- N impurity at the fcc Ir Σ9 (221)[1-10] symmetric tilt GB, interstitial, 4.51 solute atoms/nm²: r²SCAN + Landauer transport (remark: this method missed its lab check on pure metals' clean boundaries; may not be converged) solute-induced increase in specific grain boundary resistance 0.099 fΩ m², ASR (area-specific resistance) 0.734 fΩ m², electron reflection coefficient R (mean) 58.9 %, ballistic Landauer conductance per unit area 0.8029 ×10¹⁵ S/m²